{"formula": "trigonal MgCd2SSe2", "sg": "P3m1, no. 156", "case": "substitutional bismuth on the selenium site (next to 3 Cd and 3 Mg), site fraction 1/18", "xc": "DFT (LDA)", "remark": "doubtful: the moment doesn't fit the electron count, so bands are partly filled on this k-mesh", "total magnetization of the cell [μB]": 0.518, "largest local magnetic moment (spin contribution) [μB]": 0.161}